Simulation summary

Compound & Space group & Method & Total magnetic moment per atom [Bohr magnetons per atom] \\
\hline
Be5 Fe1 & P-3m1 & r2SCAN & 0.4 \\